DFT results

Within ωB97M-V/SMD//B3LYP-D4 with no outer waters, aqueous [Cu(H3SiO4)2]⁻ (linear, singlet, ligand bound by 2 O, protonated at O ×6; ligand, in any protonation state: silicate) is found to have an intrinsic atomic orbital partial charge on copper of 0.71 e, a mean IAO partial charge per coordinated H3SiO4 of -0.85 e and a q_IAO(most positive H) of 0.422 e.